Hf2SSe3, sheet; r²SCAN; electron affinity (EA): 4.9 eV
AlGaN2 (P3m1); GGA-PBEsol; effective mass of electrons: 0.23 m0
SnGeSe2, sheet, +1.5% biaxial strain in its plane; r2SCAN+rVV10; ionization potential (IP): 5.1 eV
BaAl2SnO6 (R32); rigid-ion Morse (force field); lowest q = 0 optical phonon frequency ν_opt (minus sign if imaginary): -174.3 1/cm
L11 NiCu; PW91 (remark: doubtful); DOS near E_F (about ±0.2 eV): 0.841 states/eV per atom
GeSi14C (P3m1), +1.6% uniaxial strain along [11-20]; GGA-PBEsol; DOS near E_F (about ±0.4 eV): 0.078 states/eV per atom; strain energy E_s: 1.975 meV atom⁻¹; uniaxial stress (tension positive): 2.175 GPa
BiSbS3, two-dimensional crystal, +6% biaxial strain in its plane; SCAN; effective mass of electrons: 0.16 m0
Al4PAs3 (R3m); GFN1-xTB (tight binding); elastic stiffness coefficient c44: 25.80 GPa